First-principles data

Calculations on ordered W0.5Mo0.5Te2 [No. 51] with DFT-r2SCAN yield a shear modulus of 22 GPa and an elastic modulus (E) of 52 GPa.